{"formula": "Ti3AsSe3", "sg": "P63/m", "case": "(10-10) surface, 8.5 Å film", "xc": "HSE06", "work function Φ [eV]": 4.51}
{"formula": "I6Li2Te", "sg": "R-3, rhombohedral", "xc": "HSE06+D3", "theoretical bandgap [eV]": 2.71}